cubic InP (F-43m); GW (G0W0 from PBE); calculated minimum direct band gap 1.038 eV [measured: band gap 1.29 eV (zincblende, 300 K)]
GeN<sub>8</sub>Sn<sub>5</sub> (F-43m), +3% uniaxial strain along [001]; HSE06@PBE; calculated minimum direct band gap 1.202 eV
MgO<sub>6</sub>Zn<sub>5</sub> (Cm); HSE06@PBE; calculated band-gap energy 2.8 eV
IrRu<sub>4</sub> (P-3m1), -0.5% uniaxial strain along [0001]; GGA-PBE; mean lateral strain ε<sub>lat</sub> 0.114 %